First-principles data

DFT (r2SCAN) predicts that Rb<sub>2</sub>KAlF<sub>6</sub> (Fm-3m) has a shear modulus of 21.7 GPa, a Young's modulus of 56.2 GPa, a Poisson ratio of 0.29, a density of 3.60 g/cm³, a hydrostatic bulk modulus of 45.2 GPa and a universal anisotropy index of 1.1. When it is measured, the density is 3.554 g/cm³ (elpasolite, single crystal, 293 K, X-ray density, single-crystal X-ray diffraction). r²SCAN shifted to the HSE06 gap gives AgSnF<sub>6</sub> (P-1) a refractive index at 589 nm (at 57° from b) of 1.52, a refractive index at 589 nm (at 29° from a) of 1.65 and a refractive index at 589 nm (at 21° from c) of 1.68. r²SCAN+rVV10 predicts that Li<sub>2</sub>In<sub>2</sub>TeS<sub>3</sub> (C2) has an electron density of states mass of 0.30 m_e, an effective density of conduction states at 300 K of 4.1e+18 per cm³, a distance to the next conduction band of 1.01 eV, a hole mass of 0.92 m_e, a hole density of states mass of 1.4 m_e and an effective density of valence states at 300 K of 4.1e+19 per cm³. DFT (r2SCAN) predicts that Mn<sub>2</sub>WGa (Fm-3m) has a mean Bader basin volume (Mn) of 11.8 Å³, a mean Bader basin volume (W) of 18.5 Å³ and a mean Bader basin volume (Ga) of 14.6 Å³.